DFT results

## monoclinic MgCdZnO<sub>3</sub> (Cm)
PBEsol results
bulk modulus: 121 GPa

## rhombohedral AuCoS<sub>2</sub> (R-3m)
PBEsol results
bulk modulus: 127 GPa